First-principles data

Rb3KAu2Sb2 (space group Pm), neutral Rb antisite on the K site, 32-atom cell by r2SCAN → mean outward NN displacement Δr around the defect 0.019 Å, largest displacement magnitude among host-lattice atoms 0.134 Å
Ca₂AuGa (space group Fm-3m), neutral Ga vacancy defect (Vac(Ga)), periodic cell with 32 atoms by r2SCAN → mean outward NN displacement Δr around the defect 0.002 Å, largest displacement magnitude among host-lattice atoms 0.006 Å
Mo₃VSeTe₇ (space group P3m1), neutral vanadium-on-Te antisite defect (site 5 of 7), periodic cell with 36 atoms by r²SCAN+rVV10 (remark: doubtful) → mean outward NN displacement Δr around the defect 0.356 Å, largest displacement magnitude among host-lattice atoms 0.462 Å
PtPd₃In₄ (space group R-3m), neutral Pt vacancy defect (Vac(Pt)), periodic cell with 32 atoms by r2SCAN → mean outward NN displacement Δr around the defect -0.039 Å, largest displacement magnitude among host-lattice atoms 0.044 Å
Na₃NbSe₄ (space group I-43m), neutral Nb-on-Na antisite defect (Nb(Na)), periodic cell with 32 atoms by r2SCAN → mean outward NN displacement Δr around the defect -0.436 Å, largest displacement magnitude among host-lattice atoms 0.510 Å
W₂TiSi₂C₅ (space group R3m), neutral Ti-on-W antisite defect (Ti(W)) (site 2 of 2), periodic cell with 40 atoms by r2SCAN → mean outward NN displacement Δr around the defect 0.054 Å, largest displacement magnitude among host-lattice atoms 0.071 Å
Zr₂Ti₃NbN₆ (space group Pm), neutral Zr-on-Ti antisite defect (Zr(Ti)) (site 3 of 3), periodic cell with 24 atoms by r2SCAN → mean outward NN displacement Δr around the defect 0.060 Å, largest displacement magnitude among host-lattice atoms 0.072 Å
Fr₄ZnP₂ (space group R-3m), neutral Fr vacancy defect (Vac(Fr)) (6-fold site), periodic cell with 28 atoms by r2SCAN → mean outward NN displacement Δr around the defect 0.081 Å, largest displacement magnitude among host-lattice atoms 0.352 Å
TaPt₂S₃Se₃ (space group P3m1), neutral S vacancy defect (Vac(S)) (site 2 of 3), periodic cell with 36 atoms by r²SCAN+D3(BJ) → mean outward NN displacement Δr around the defect 0.042 Å, largest displacement magnitude among host-lattice atoms 0.084 Å
Rh₂InSi (space group P4/mmm), neutral Rh vacancy defect (Vac(Rh)), periodic cell with 32 atoms by r2SCAN → mean outward NN displacement Δr around the defect -0.050 Å, largest displacement magnitude among host-lattice atoms 0.140 Å
ZrTaV₂Ge₂ (space group P4mm), neutral Ta-on-vanadium antisite defect (Ta(V)), periodic cell with 24 atoms by r2SCAN → mean outward NN displacement Δr around the defect 0.055 Å, largest displacement magnitude among host-lattice atoms 0.064 Å
ZrSnPt₂S₈ (space group P-3m1), neutral Pt-on-S antisite defect (Pt(S)) (site 2 of 4), periodic cell with 36 atoms by r²SCAN+D3(BJ) → mean outward NN displacement Δr around the defect -0.193 Å, largest displacement magnitude among host-lattice atoms 0.257 Å
Y₃Sc₂InN₆ (space group P2/m), neutral Sc-on-Y antisite defect (Sc(Y)) (site 1 of 2), periodic cell with 24 atoms by HSE06 → mean outward NN displacement Δr around the defect -0.060 Å, largest displacement magnitude among host-lattice atoms 0.085 Å
Mn2InTaO6 (space group R3), neutral Ta-on-In antisite, 40-atom cell by r2SCAN → mean outward NN displacement Δr around the defect -0.094 Å, largest displacement magnitude among host-lattice atoms 0.139 Å
CaScCuS₂Te (space group Cmcm), neutral Cu vacancy defect (Vac(Cu)), periodic cell with 36 atoms by r2SCAN → mean outward NN displacement Δr around the defect -0.035 Å, largest displacement magnitude among host-lattice atoms 0.074 Å
Ti₅In₂Sb (space group I4/mmm), neutral Sb vacancy defect (Vac(Sb)), periodic cell with 32 atoms by r2SCAN → mean outward NN displacement Δr around the defect 0.004 Å, largest displacement magnitude among host-lattice atoms 0.037 Å